Simulation summary

Calculations on NaScPuBr6 (P-31c, No. 163) with r²SCAN+rVV10 shifted to the HSE06 gap yield a direct absorption at 589 nm of 2.8 per μm. Calculations on Ir-193 Moessbauer spectrometry of CeIrSb (Pnma, No. 62) with r2SCAN meta-GGA yield a quadrupole splitting (Ir) of 1.99 mm/s and a field gradient Vzz (Ir) of 12.4 ×10²¹ V/m². With r²SCAN + spin-orbit coupling, we obtain for Fe2Rh5Sn (Pbam, No. 55) a magnetic anisotropy energy of 0.19 meV per magnetic atom and a magnetic anisotropy field of 1.4 T. With r²SCAN+rVV10, we obtain for Pnna BiNbO4(010) on top of P4_12_12 SiO2(101) a work of separation of 0.96 J/m² and an interface dipole of -0.62 eV. With r2SCAN meta-GGA, we obtain for MgIn6Ga2 (Immm, No. 71) an energy above hull of 85 meV/atom. With r2SCAN meta-GGA, we obtain for Ba2IrPd3Sn4 (P-4m2, No. 115) an elastic constant (C44) of 15.6 GPa. With r²SCAN + spin-orbit coupling, we obtain for CoRh6Pt (C2/m) an orbital moments (spins along [1 0 0.12], Co) of 0.093 μB and an orbital moments (spins along b, Co) of 0.087 μB. Calculations on Sr2PdAlO6 (R-3m, No. 166) with HSE06 hybrid DFT yield a computed band gap of 0.44 eV. With HSE06 hybrid DFT, we obtain for In on As's site in Ca3In2As4 (Pnnm) (site 4g at 0.23 0.83 0) a transition level above valence band (0/-1) of 0.53 eV and a transition level below conduction band (0/-1) of 0.35 eV. With r²SCAN with HSE06 band edges, we obtain for Cl_O in Ba2Y2O5 (C2/m, No. 12) (under growth conditions most conducive to the defect, on the 2a site at (0, 0, 0)) (remark: further charges may be stable) a formation energy with Fermi level in mid gap of 0.68 eV. With r²SCAN + spin-orbit coupling, we obtain for Co4Ni (I4/m, No. 87) a magnetic anisotropy constant of -0.80 MJ/m³ and a magnetic anisotropy energy of -0.054 meV per magnetic atom. In experiments on Co0.8Ni0.2 (alloy, hcp, P63/mmc), the magnetic anisotropy constant is 0.17 MJ/m³ (single crystal, K1 (Ku1), minor fcc phase present, torque magnetometry). With r²SCAN + spin-orbit coupling, we obtain for Zr6Co5Ru (Cmmm, No. 65) an orbital moments (spins along c, Ru) of 0.010 μB and an orbital moments (spins along a, Ru) of 0.011 μB. Calculations on Rb2CaPd3F12 (P-1, No. 2) with r²SCAN shifted to the HSE06 gap yield a refractive index at long wavelengths of 1.70, an electronic permittivity of 2.90, a refractive index at 589 nm of 1.80, a birefringence at long wavelengths of 0.090, a birefringence at 589 nm of 0.202 and an onset of direct absorption at 1 per μm of 2.75 eV. Calculations on SrNiAuSn2 (P4/nmm, No. 129) with r2SCAN meta-GGA yield a field gradient Vzz (Au) of -5.63 ×10²¹ V/m², a field gradient's asymmetry (Au) of 0.00, a quadrupole coupling size (Au) of 74.5 MHz and a highest NQR line (Au) of 37.2 MHz. Calculations on Ir-193 Moessbauer spectrometry of Y3Ni3Ir (Cmcm, No. 63) with r2SCAN meta-GGA yield a quadrupole splitting (Ir) of 2.56 mm/s, a field gradient Vzz (Ir) of 16.3 ×10²¹ V/m² and a field gradient's asymmetry (Ir) of 0.31. With HSE06 + spin-orbit coupling, we obtain for the In0.3125Al0.4375Ga0.25N/GaN interface (substrate: GaN(10−10)) an electron barrier from the first layer into the second of 0.405 eV.